Compound; Symmetry; Theory; Effective mass of electrons [mₑ]; expt.
beta-cristobalite SiO2; I-42d, tetragonal; hybrid DFT (HSE06); 0.56; SiO2 (amorphous): electron mass 0.5 m_e (film, tunnelling effective mass, thermally grown thin oxide, Fowler-Nordheim tunnelling)